Calculated properties

Crystal & Case & Theory & Remark & Stable charge across the gap of amorphous In3GaZn2O8 [e] \\
\hline
near-interface oxygen vacancy in a-Al$_{2}$O$_{3}$/a-In$_{3}$GaZn$_{2}$O$_{8}$ & 4.2 Å from interface 2 in a-In$_{3}$GaZn$_{2}$O$_{8}$, coordinated by 3 In & TASK & one site in one model; shallow levels aren't counted; the defect moves or rebonds away from this site; a lower structure may be missing & 2 \\